single Sn atom adsorbed at the B step edge (triangular microfacet) of Rh(111) by DFT-PBEsol -> closest Rh contact distance at the base of the step 2.68 Å, adatom Bader charge at the step's foot 0.53 e, absolute Hirshfeld spin magnetic moment at the base of the step 0.00 μ_B